First-principles data

Ti5Pt3Ni2Ge5 [C2] by evGW@r2SCAN => calculated direct band gap 1.226 eV
Be2ZnCd2SSe4 [Cc], P1 order with 58% unlike pairs by DFT-PBEsol => me* 0.15 m_e
Si5Ge4Sn [Imm2], -1.2% uniaxial strain along [001] by PET-OMat-S (machine-learned potential) => atomic volume 23 Å³ per atom
Pt2Ag5Au5 [Pmmm], -1% uniaxial strain along [010] by DFT-r2SCAN => atomic volume 17 Å³ per atom
disodium dimolybdate [P1̄] by DFT-HSE06 => lowest optical phonon frequency at Γ (imaginary shown as negative) 40.42 cm⁻¹
AuLiSe [Cmcm] by DFT-PBEsol => mh* (harmonic average over directions) 0.352 m_e
ScGaN2 [P3m1], at 3 GPa by GW (G0W0 from PBE) => calculated VBM–CBM gap 3.2 eV
CaRuO4 [I41/amd], -1% biaxial strain in the (001) plane by DFT-r2SCAN (remark: doubtful) => me* 5.72 m_e
CaCdCu4O6 [Pmm2] by DFT-PBEsol => E_form -1.1 eV per atom
NaBaLaBr6 [P3], +0.5% biaxial strain in the (0001) plane by DFT-HSE06 => calculated VBM–CBM gap 5.2 eV
Ag₂MgO₄Si [I4̄] by WC => me* 0.35 m_e
Ga₅In₂P₇ [R3m] by DFT-r2SCAN => lattice parameter a 3.942 Å, unit-cell parameter c 67.92 Å, density ρ 4.332 g/cm³, ⟨dNN⟩ 2.389 Å